[HSE] Ba2Pb in Pnma: theoretical smallest direct gap = 0.391 eV
[mBEEF] BaSrSi4 in P2/m: theoretical band gap = 0.00 eV
[GGA-PBEsol] L12 PtAu₃ in No. 221: density of states within about 0.4 eV of the Fermi level = 0.499 states/eV per atom, shear modulus (Hill average) = 25.64 GPa, Young's modulus (Hill average) = 73.77 GPa, energy of mixing from Pt and Au in the Fm-3m structure = 36.86 meV/atom, Poisson's ratio (Hill average) = 0.439, longitudinal speed of sound in a polycrystal = 3.438 km/s
[HSE06@PBE] cubic boron arsenide in No. 216: theoretical band gap = 1.83 eV [observed: band gap 1.82 eV (zincblende)]
[r²SCAN] Co₄PdNi in No. 38, (110) slab, film 4.3 angstroms in thickness: magnetic moment = 1.48 μB/atom
[DD-RSH-CAM] Hg8N4I3Cl in P-3m1: theoretical band gap = 2.17 eV
[PBEsol+DMFT] MgNi₄P₂ in No. 136: largest lasting moment of a d shell in the paramagnet = 0.058 μB, largest instantaneous moment of a d shell = 0.987 μB
[HSE03] TaRhCu₄ in No. 216: density of states within about 0.4 eV of the Fermi level = 0.259 states/eV per atom
[r²SCAN+SOC] IrPt4Pd3 in I4/mmm, (100) surface, 9.7 Å film: work function = 5.39 eV
[HISS] Pd₉CuSn₂ in No. 123, indium replacing palladium (In(Pd)) (site 1 of 4), 1/18 substitution: density of states within about 0.4 eV of the Fermi level = 0.287 states/eV per atom
[HSE06+BSE] ordered In₀.₅Ga₀.₅Se₀.₅Te₀.₅ in No. 186, two-dimensional crystal, 1 ML: binding energy of the lowest direct exciton = 0.473 eV, energy of the lowest bright exciton = 2.113 eV
[r²SCAN+D3(BJ)] Sn₃Pt₂S₁₀ in No. 12: electron effective mass = 0.71 m_e
[MS-B86bl] Mo2NiAl9 in P1, neutral Al vacancy (site 4 of 5), 36-atom cell: density of states within about 0.4 eV of the Fermi level = 0.466 states/eV per atom
[SevenNet-0 (machine-learned potential)] LuPdSn in No. 157, neutral missing palladium atom (V(Pd)) (next to 3 Lu and 6 Sn), 27-atom cell, chemical potentials of the pure elements (remark: doubtful: it relaxed to a cell whose proportions differ from the given one's by over 8%): formation energy = 1.64 eV
[PET-OMat-S (machine-learned potential)] Sr₃ZnIn in No. 63, (001) slab, film 5.6 angstroms in thickness: surface energy = 0.40 J/m2
[HSEsol] Mg2Zn3S3Te2 in R3m, (11-20) surface, 6.1 Å film: electron affinity = 3.09 eV